{"formula": "baddeleyite-type HfO2", "case": "nitrogen interstitial defect complexed with titanium replacing hafnium (N_i–Ti_Hf), spin magnetic moments of 0 and 1 μB in charge states +3 and +2, respectively, metastable in charge state +2", "xc": "HISS", "remark": "it has rearranged away from the named sites; such values missed their lab check", "relaxation energy (charge +3, from the geometry of charge +2) [eV]": 1.15, "Huang Rhys factor (charge +3, from the geometry of charge +2)": 22, "effective phonon energy (charge +3, along the +3/+2 configuration coordinate) [meV]": 47, "relaxation energy (charge +2, from the geometry of charge +3) [eV]": 1.19, "Huang Rhys factor (charge +2, from the geometry of charge +3)": 24, "effective phonon energy (charge +2, along the +3/+2 configuration coordinate) [meV]": 45}
{"formula": "MgAl2O4 spinel", "sg": "Fd-3m", "case": "Ce on Al's site", "xc": "DD-RSH-CAM", "remark": "not checked against measurements", "emission width at 300 K (hole capture at charge 0) [eV]": 0.83}
{"formula": "single interstitial Li atom in a-Cu50Zr50", "case": "seeded in the largest open-volume sites and relaxed, site-averaged", "xc": "RPBE on r2SCAN geometries", "remark": "the same calculation in r2SCAN missed its lab check; a learned potential made the glass; single hops understate the barrier to diffusion", "barrier of the easiest single hop [eV]": 0.57}
{"formula": "amorphous gallium-zinc oxide (1:2 Ga:Zn)", "case": "O atom (bonded to 1 Ga and 2 Zn; 2.79 Å from the defect) at an O vacancy holding one H (charge -1; as H on metal; the missing O was bonded to 1 Ga and 2 Zn; nearest metals Zn at 1.3 Å, Zn at 2.0 Å, Ga at 2.7 Å, Ga at 3.2 Å and Ga at 3.4 Å)", "xc": "LAK on r2SCAN geometries", "remark": "such values missed their lab check; a learned potential made the glass; metals trap two of the electrons, and in HSE06 such forms are almost never as stable as charge +1", "quadrupole coupling C_Q of ¹⁷O [MHz]": 4.39}
{"formula": "m-ZrO2(-111) surface hydroxylated with 4.5 bridge-bonded OH per nm²", "case": "reaction O-Zr(C5H5)(NMe2)2* + O3 → O-Zr(C5H5)(NMe2)(NMeCH2-OOOH)* (oxidant's insertion; following O-H* + ZrCp(NMe2)3 → O-Zr(C5H5)(NMe2)2* + HNMe2; the grafted Zr is bonded to two O of the surface), cell cross-section 1.33 nm² parallel to the surface", "xc": "rev-vdW-DF2//r2SCAN+rVV10", "remark": "not checked against measurements; an electron probably moves on adsorption; the surface has already gained unpaired spins", "adsorption energy before reaction (negative if bound) [eV]": -1.03}
{"formula": "ruthenium (0001) bearing a complete H adlayer in the fcc positions", "case": "N atom (bonded to 2 H and C, and to Ru of the surface; donating an H bond to O) of intact adsorbed (3-aminopropyl)triethoxysilane, θ = 0.63 nm⁻²", "xc": "r2SCAN ΔSCF on r2SCAN+rVV10 geometries", "remark": "its lab check passed, but had no case like this; at best metastable, as a reacted form is lower", "core-level N 1s binding energy (from the Fermi level, calibrated to one measured line) [eV]": 399.10}
{"formula": "CH adsorbed on Al/Rh-terminated RhAl(110) precovered with 5.9 Al(CH3) per nm²", "case": "1.01 nm² cell", "xc": "optB88-vdW//rev-vdW-DF2", "remark": "the same calculation in rev-vdW-DF2 missed its lab check on clean surfaces; an adsorbed state may be short-lived", "formation energy (against CH4(g) and H2(g)) [eV]": 2.53, "change in adsorption energy from the clean surface (positive if weaker) [eV]": 0.80}
{"formula": "gallium aluminum phosphide (GaAl3P4)", "sg": "P-43m", "case": "silicon interstitial defect (Si_i), atomically ordered alloy, each species in equilibrium with its pure elemental phase", "xc": "HSE06", "remark": "a lower state may be missing; not checked against measurements", "formation energy with Fermi level in mid gap [eV]": 4.08, "most stable charge with Fermi level in mid gap [e]": 2, "formation energy with Fermi level at valence band top (charge +2) [eV]": 1.78, "formation energy with Fermi level at valence band top (charge +1) [eV]": 3.02, "formation energy with Fermi level at valence band top (charge 0) [eV]": 4.27, "formation energy with Fermi level at valence band top (charge -1) [eV]": 6.52}